First-principles data

## orthorhombic CuAg7 [Fmmm, #69]
PBEsol results
near-Fermi-level density of states (DOS, window half-width ≈ 0.2 eV): 0.274 states/eV per atom
Hill-averaged shear modulus G_H: 32.54 GPa
VRH Young's modulus: 89.71 GPa
Poisson's ratio ν_H in the Hill approximation: 0.379
polycrystalline longitudinal elastic wave velocity v_l: 3.965 km/s
polycrystalline transverse sound velocity: 1.753 km/s

## tetragonal RuNiSrGe2 [I-4m2, #119]
HSE06 results
near-Fermi-level density of states (DOS, window half-width ≈ 0.2 eV): 0.234 states/eV per atom
Hill-averaged shear modulus G_H: 59.92 GPa
VRH Young's modulus: 145.2 GPa
elastic stiffness constant C11: 192.9 GPa
elastic stiffness constant C12: 62.68 GPa
elastic stiffness constant C13: 53.54 GPa

## monoclinic Pt5Ta [C2/m, #12]
LDA results
near-Fermi-level density of states (DOS, window half-width ≈ 0.2 eV): 0.677 states/eV per atom

## hexagonal Pt2Ir3La [P6/mmm, #191]
PBEsol results
near-Fermi-level density of states (DOS, window half-width ≈ 0.2 eV): 0.821 states/eV per atom
Hill-averaged shear modulus G_H: 103.6 GPa
VRH Young's modulus: 270.7 GPa
elastic stiffness constant C11: 343.5 GPa
elastic stiffness constant C12: 176.0 GPa
elastic stiffness constant C13: 153.9 GPa

## Y3InO [Pm-3m]
MS2 results
near-Fermi-level density of states (DOS, window half-width ≈ 0.2 eV): 0.604 states/eV per atom

## Mg2AuIn [P4/mmm]
mBEEF results
near-Fermi-level density of states (DOS, window half-width ≈ 0.2 eV): 0.304 states/eV per atom
mean carrier speed at the Fermi energy: 12.51 10⁵ m/s

## orthorhombic NiRuTaW [Pmmm, #47], on the lattice of WMoRuNi
r2SCAN results
near-Fermi-level density of states (DOS, window half-width ≈ 0.2 eV): 0.654 states/eV per atom
mean carrier speed at the Fermi energy: 5.360 10⁵ m/s
highest spin moment of any atom: 0.000 μB
Drude plasma energy ħω_p averaged over directions: 6.933 eV
ρ × λ (directional average): 6.664 10⁻¹⁶ Ω m²

## B1 zirconium carbide, -1.5% biaxial strain in the (110) plane
r2SCAN results
near-Fermi-level density of states (DOS, window half-width ≈ 0.2 eV): 0.132 states/eV per atom
strain energy E_s: 9.649 meV atom⁻¹
mean in-plane stress (negative in compression): -8.096 GPa